Calculated properties

Task: estimate the ωB97X-D3(BJ) result for the transition state of the gas-phase abstraction Al(CH3CH(CH3)O)(CH3)2 + NH2 → Al(CH3CH(CH2)O)(CH3)2 + NH3 (doublet path).
Answer: breaking carbon–hydrogen bond distance 1.23 Å, bond order (Mayer) of the C–H bond undergoing cleavage 0.66, incipient N–H bond distance 1.41 Å and Mayer bond order of the forming N-H bond 0.38

Q: What does ωB97X-D3(BJ) give for the transition state of the gas-phase abstraction Al(CH3)3 + O → Al(CH2)(CH3)2 + OH (triplet path)?
A: The breaking carbon–hydrogen bond distance is 1.30 Å, the bond order (Mayer) of the C–H bond undergoing cleavage is 0.52, the incipient O–H bond distance is 1.21 Å and the Mayer bond order of the forming O-H bond is 0.43.

Task: estimate the ωB97X-D3(BJ) result for the transition state of the gas-phase abstraction Nb(N(CH3)2)5 + H → Nb(CH3NCH2)(N(CH3)2)4 + H2 (doublet path).
Answer: breaking carbon–hydrogen bond distance 1.24 Å, bond order (Mayer) of the C–H bond undergoing cleavage 0.66, d(H–H) of the forming bond 1.11 Å and Mayer bond order of the forming H-H bond 0.28

Task: estimate the ωB97X-D3(BJ) result for the reactant complex for gas-phase abstraction from Ta(CH3)3Cl2 by atomic bromine to give Ta(CH2)(CH3)2Cl2 and HBr (doublet).
Answer: d(C–H) for the bond broken by the reaction 1.10 Å, Mayer bond index of the C-H bond that the reaction cleaves 0.93, r_Br–H (bond formed during the reaction) 2.94 Å and Br-H Mayer bond order (bond formed by the reaction) 0.00

Task: estimate the ωB97X-D3(BJ) result for the reactant complex of the gas-phase abstraction Rh(EtCp)(chd) + OH → Rh(cyclo[CH2CHCHCHCHCH])(EtCp) + H2O (doublet; chd: 1,3-cyclohexadiene).
Answer: d(C–H) for the bond broken by the reaction 1.10 Å, Mayer bond index of the C-H bond that the reaction cleaves 0.92, r_O–H (bond formed during the reaction) 2.33 Å and O-H Mayer bond order (bond formed by the reaction) 0.00

Task: estimate the ωB97X-D3(BJ) result for the product complex of the gas-phase abstraction Ru(CH3)Cp(CO)2 + O → Ru(CH2)Cp(CO)2 + OH (triplet).
Answer: d(C–H) for the bond broken by the reaction 1.97 Å, Mayer bond index of the C-H bond that the reaction cleaves 0.16, r_O–H (bond formed during the reaction) 1.00 Å and O-H Mayer bond order (bond formed by the reaction) 0.90

Task: estimate the ωB97X-D3(BJ) result for the gas-phase abstraction Sc(acac)3 + H → Sc(CH3C(O)CHC(CH2)O)(acac)2 + H2 (acac: acetylacetonate).
Answer: first reactant's reacting C–H bond length 1.10 Å, Mayer bond index for the C-H bond that reacts in the first reactant 0.95, Hirshfeld stockholder charge of the first reactant's scandium atom 0.54 e and first-reactant Hirshfeld net charge on the reacting C -0.11 e

Task: estimate the ωB97X-D3(BJ) result for the transition state for the gas-phase abstraction reaction B(CH3)3 + O → B(CH2)(CH3)2 + OH (triplet path).
Answer: breaking carbon–hydrogen bond distance 1.26 Å, bond order (Mayer) of the C–H bond undergoing cleavage 0.60, incipient O–H bond distance 1.28 Å and Mayer bond order of the forming O-H bond 0.41